DFT results

r²SCAN+rVV10 predicts that one Re atom on free-standing monolayer 1H-MoSe2 with O in place of one Se of the upper face (at the transition state for passing through) has a shortest Re–Se interatomic distance of 2.36 angstrom and a deformation energy, E_def, of the 2D sheet of 4.54 eV.